## diamond (C), pair made of the vacancy and a H interstitial defect, net spin 2 μB at charge -1 and 1 μB at charge -2
hybrid DFT (HSE06) results
trap level Et − Ev (−1/−2): 4.44 eV
trap depth Ec − Et (−1/−2): 0.86 eV